{"compound": "MgIn2Te2S2", "space_group": "R-3m", "method": "HSE06+D3", "calculated band gap [eV]": 2.11}
{"compound": "CsSc(SeO3)2", "space_group": "Pnma", "method": "r2SCAN+rVV10", "net moment [μB/atom]": 0.00}
{"compound": "Cu2MgIn2S5", "space_group": "C222", "system": "neutral In vacancy, In-rich", "method": "r2SCAN", "defect formation energy [eV]": 3.31}
{"compound": "CaAs₂P", "space_group": "C2/m", "method": "r2SCAN+rVV10", "volume [Å³/atom]": 22.0}